Simulation summary

Fm-3m NbN(100) on Cc Ga2Se3(010) by r2SCAN+rVV10 with HSE06 band edges (remark: this method failed a lab check: a barrier's change between two metals on one substrate) -> electron injection barrier 1.13 eV, hole injection barrier 0.927 eV
fcc Co (111) on Ac2O3 (0001) by r2SCAN+rVV10 with HSE06 band edges (remark: this method failed a lab check: a barrier's change between two metals on one substrate) -> electron injection barrier 1.91 eV, hole injection barrier 2.98 eV
LaGaO3 (120)/Pd (001) interface by r2SCAN+rVV10 with HSE06 band edges -> electron injection barrier 2.98 eV
InAlAs2 (110) covered by In by r2SCAN with HSE06 band edges (remark: this method failed a lab check: a barrier's change between two contacts on one III–V crystal; this method failed a lab check: a barrier's change between two nitrides or other such compounds on Si or Ge) -> electron injection barrier 0.703 eV, hole injection barrier 0.658 eV
P4/mmm FePt(001) on P-4m2 CdZnTe2(001) [zincblende (100)] by r2SCAN+rVV10 with HSE06 band edges (remark: this method failed a lab check: a barrier's change between two metals on one substrate) -> electron injection barrier 1.07 eV, hole injection barrier 0.464 eV
ZrRu (110) on LuNiSb (110) by r2SCAN+rVV10 with HSE06 band edges (remark: this method failed a lab check: a barrier's change between two metals on one substrate) -> electron injection barrier 0.247 eV, hole injection barrier 0.0970 eV
Zr3Al3C5 (0001) on K2HgO2 (101) by r2SCAN+rVV10 with HSE06 band edges (remark: this method failed a lab check: a barrier's change between two metals on one substrate) -> electron injection barrier 0.188 eV, hole injection barrier 3.10 eV
tetragonal MoO2 (100) on Sr3V2O8 (0001), lattice match 2 by r2SCAN+rVV10 with HSE06 band edges (remark: this method failed a lab check: a barrier's change between two metals on one substrate) -> electron injection barrier 4.45 eV, hole injection barrier 0.779 eV
PrCd (100) on PbZrO3 (001) by r2SCAN+rVV10 with HSE06 band edges (remark: this method failed a lab check: a barrier's change between two metals on one substrate; 4f levels left out) -> electron injection barrier 0.258 eV, hole injection barrier 3.28 eV
WB2 (0001) on Sr3Sn2O7 (001) by r2SCAN+rVV10 with HSE06 band edges (remark: this method failed a lab check: a barrier's change between two metals on one substrate) -> electron injection barrier 0.347 eV, hole injection barrier 3.78 eV
AlGaSb2 (001) covered by LaSi by r2SCAN with HSE06 band edges (remark: this method failed a lab check: a barrier's change between two contacts on one III–V crystal; this method failed a lab check: a barrier's change between two nitrides or other such compounds on Si or Ge) -> electron injection barrier 0.0903 eV, hole injection barrier 0.758 eV
Cu (100) on PtS2 (0001) by r2SCAN+rVV10 with HSE06 band edges (remark: this method failed a lab check: a barrier's change between two metals on one substrate) -> electron injection barrier 0.502 eV, hole injection barrier 0.697 eV
Pt (111) on RbNdO2 (0001) by r2SCAN+rVV10 with HSE06 band edges (remark: this method failed a lab check: a barrier's change between two metals on one substrate; 4f levels left out) -> electron injection barrier 4.07 eV, hole injection barrier 0.717 eV
Pd3Te2 (110) on LaSeF (10-10) by r2SCAN+rVV10 with HSE06 band edges (remark: this method failed a lab check: a barrier's change between two metals on one substrate) -> electron injection barrier 1.43 eV, hole injection barrier 1.02 eV
Ir (111) on hexagonal CdS (10-10) by r2SCAN+rVV10 with HSE06 band edges (remark: this method failed a lab check: a barrier's change between two metals on one substrate) -> electron injection barrier 0.290 eV, hole injection barrier 1.90 eV
TiAl3 (001) on AlInAs2 (001) [zincblende (100)] by r2SCAN+rVV10 with HSE06 band edges (remark: this method failed a lab check: a barrier's change between two metals on one substrate) -> electron injection barrier 0.622 eV, hole injection barrier 0.776 eV
Cu (110) on InAs (110) by r2SCAN+rVV10 with HSE06 band edges (remark: this method failed a lab check: a barrier's change between two metals on one substrate) -> electron injection barrier -0.477 eV, hole injection barrier 0.768 eV; vs measured: Cu on InAs: Schottky barrier for holes 0.38 eV ((110) face, 80 K, p-type, atomically clean or etched surface)
Im-3m W(100) on I4/mmm OsAl2(001) by r2SCAN+rVV10 with HSE06 band edges (remark: this method failed a lab check: a barrier's change between two metals on one substrate) -> electron injection barrier 0.752 eV, hole injection barrier 0.283 eV
Mo5Si3 (110) on RbLaS2 (10-11) by r2SCAN+rVV10 with HSE06 band edges (remark: this method failed a lab check: a barrier's change between two metals on one substrate) -> electron injection barrier 0.685 eV, hole injection barrier 2.74 eV
V2B3 (111) on monoclinic ZrO2 (110) by r2SCAN+rVV10 with HSE06 band edges (remark: this method failed a lab check: a barrier's change between two metals on one substrate) -> electron injection barrier 1.65 eV, hole injection barrier 3.56 eV
Y3Si5 on GaSb(110) by r2SCAN with HSE06 band edges (remark: this method failed a lab check: a barrier's change between two contacts on one III–V crystal; this method failed a lab check: a barrier's change between two nitrides or other such compounds on Si or Ge) -> electron injection barrier 0.341 eV, hole injection barrier 0.196 eV
ZrO2-ended BaZrO3 (001)/Ag (001) interface by r2SCAN+rVV10 with HSE06 band edges -> electron injection barrier 1.77 eV
Ru2Si (001) on tetragonal PbTiO3 (100) by r2SCAN+rVV10 with HSE06 band edges (remark: this method failed a lab check: a barrier's change between two metals on one substrate) -> electron injection barrier 0.695 eV, hole injection barrier 2.16 eV
YbSi2 (10-11) on InS (100) by r2SCAN+rVV10 with HSE06 band edges (remark: this method failed a lab check: a barrier's change between two metals on one substrate) -> electron injection barrier -0.118 eV, hole injection barrier 2.01 eV
Fm-3m Cu(111) on R-3 ZnGeO3(0001) by r2SCAN+rVV10 with HSE06 band edges (remark: this method failed a lab check: a barrier's change between two metals on one substrate) -> electron injection barrier 1.29 eV, hole injection barrier 3.17 eV
Ga2AsP (001) covered by PdIn by r2SCAN with HSE06 band edges (remark: this method failed a lab check: a barrier's change between two contacts on one III–V crystal; this method failed a lab check: a barrier's change between two nitrides or other such compounds on Si or Ge) -> electron injection barrier 1.14 eV, hole injection barrier 0.667 eV
W5Si3 (100) on SiC (100) (F-43m) by r2SCAN+rVV10 with HSE06 band edges (remark: this method failed a lab check: a barrier's change between two metals on one substrate) -> electron injection barrier 0.371 eV, hole injection barrier 1.85 eV
Ag (111) on SrCN2 (11-20), lattice match 3 by r2SCAN+rVV10 with HSE06 band edges (remark: this method failed a lab check: a barrier's change between two metals on one substrate) -> electron injection barrier 2.41 eV, hole injection barrier 2.00 eV
hexagonal C (0001) on Si (111) by r2SCAN+rVV10 with HSE06 band edges (remark: this method failed a lab check: a barrier's change between two metals on one substrate) -> electron injection barrier 0.324 eV, hole injection barrier 0.792 eV; vs measured: C on Si: Schottky barrier for electrons 0.55 eV (lightly doped n-type, diode saturation current), Schottky barrier for holes 0.45 eV (298 K, mechanically exfoliated graphene contact, p-type Si, approximate)
P4/mmm MnPt(001) on I-42m Cu2ZnGeSe4(001) by r2SCAN+rVV10 with HSE06 band edges (remark: this method failed a lab check: a barrier's change between two metals on one substrate) -> electron injection barrier 0.471 eV, hole injection barrier 0.325 eV
monolayer HfSe2 on Rh(100) by r2SCAN+rVV10 with HSE06 band edges (remark: this method failed a lab check: a barrier's change between two contacts, against spectra) -> electron injection barrier 0.354 eV, hole injection barrier 0.782 eV
BP (001) covered by NiSi by r2SCAN with HSE06 band edges (remark: this method failed a lab check: a barrier's change between two contacts on one III–V crystal; this method failed a lab check: a barrier's change between two nitrides or other such compounds on Si or Ge) -> electron injection barrier 1.36 eV, hole injection barrier 0.583 eV